Calculated properties

Within r²SCAN, trigonal ordered Sn0.25Si0.75 in P-3 is found to have a ρ_calc of 3.58 g/cm^3, an energy above the lowest-energy combination of other phases of 104 meV per atom, an atomisation energy per atom of 4.21 eV/atom and an electronic DOS g(E_F) of 0.09 per eV per atom.
Within PBEsol, Bi in I41/amd is found to have a magnetic moment per atom of 0.00 μB per atom.
rhombohedral BaSr2MnPHF4 in R3m was studied in HSE06, where its calculated minimum vertical gap between the valence and conduction bands equals 2.73 eV.
tetragonal Ba2BiCoO5 in I4/mmm was studied in r²SCAN+U, where its magnetic moment per atom equals 0.00 μB per atom.
monoclinic BeB2O4 in P21/m was studied in r²SCAN, where its incompressibility equals 253 GPa.
monoclinic BiCuTiO4 in P21/c was studied in r²SCAN+rVV10, where its formation energy equals -2.03 eV/atom.
cubic V2Co3RhGa2 in Pn-3m was studied in r²SCAN, where its V/N equals 12.3 Å³ per atom.
Within r²SCAN+U, Ti2NbO5 in Pca21 is found to have a calculated band-gap energy of 0.89 eV.